Simulation summary

At the r2SCAN level, an In atom (bonded to 6 O at 2.11 to 2.33 Å) in amorphous In2O3 (pristine, quenched model 2) (remark: such values missed their lab check, which had only other elements; a learned potential made the glass) shows a ¹¹⁵In C_Q of -154 MHz and a ηQ of 0.19.
At the DD-r²SCAN level, the C vacancy next to substitutional As on the Si site in 4H-SiC (hexagonal-site C plus hexagonal-site Si, spin moment 0 μB at q = +1, 1 μB at q = 0) (remark: such values missed their lab check) shows an emission FWHM at 0 K for hole capture in charge state 0 of 0.37 eV.
At the optB88-vdW//rev-vdW-DF2 level, ScCp2Cl* + AlH(CH3)2* → ScCp2* + AlH(CH3)2Cl* on the Al/Sc-terminated Al3Sc(111) surface (remark: this method puts whole depositions too far uphill) shows a reaction energy at infinite separation of the adsorbed species of 0.12 eV.
According to HSE06, an interstitial Na atom in Al7BN8 [Cm, monoclinic] (chemically ordered alloy) (remark: a lower state may be missing; the carriers may be the host's own; the host's gap may be too narrow; this method missed its lab check) has a (+/0) CTL above the VBM of 4.20 eV and a (+/0) CTL below the CBM of 0.86 eV.